{"compound": "hexagonal Sr2NiCuSb2", "space_group": "P-6m2, no. 187", "method": "DFT-HSE06", "density of states within about 0.2 eV of the Fermi energy [states/eV per atom]": 0.226, "Hill shear modulus [GPa]": 28.62, "Hill Young's modulus E_H [GPa]": 73.17, "elastic tensor component C11 [GPa]": 109.2, "elastic tensor component C12 [GPa]": 59.98, "elastic tensor component C13 [GPa]": 24.84}
{"compound": "orthorhombic Sr2AgAuCu2Si4", "space_group": "C222, no. 21", "method": "MACE-MPA-0 (machine-learned potential)", "B_0 [GPa]": 77}
{"compound": "PbPtWO6", "space_group": "P312", "method": "DFT-PBEsol", "B_0 [GPa]": 102}
{"compound": "trigonal V2MoS5Te", "space_group": "P3m1, no. 156", "system": "cell parameters taken from W2MoS5Te", "method": "rVV10", "mean distance to the closest neighbouring atom [Å]": 2.440, "average distance from the V site to its 6 nearest neighbors [Å]": 2.469}
{"compound": "cubic Gd3ScS", "space_group": "Pm-3m, no. 221", "method": "MACE-MPA-0 (machine-learned potential)", "cell volume per atom [Å3/atom]": 30.2}
{"compound": "orthorhombic AgAu", "space_group": "Pmma, no. 51", "method": "DFT (LDA)", "cell volume per atom [Å3/atom]": 16.4}
{"compound": "tetragonal Ag2ZnPbTe4", "space_group": "I-42m, no. 121", "system": "pressure: 3 GPa", "method": "optB88-vdW", "cell volume per atom [Å3/atom]": 32.5}
{"compound": "Ta2Li", "space_group": "P21/m", "method": "DFT-HSE06", "minimum optical phonon frequency ω_min at the Γ point (imaginary modes negative) [1/cm]": 56.32}